Mg replacing W at the (114)[11̄0] STGB in C11b WSi₂, replacing W at the most compressed boundary site, coverage of one solute atom per 0.82 nm²
functional: r2SCAN
remark: not checked against measurements
energy change on moving the solute from a substitutional site in bulk WSi₂ to the segregation site: -0.28 eV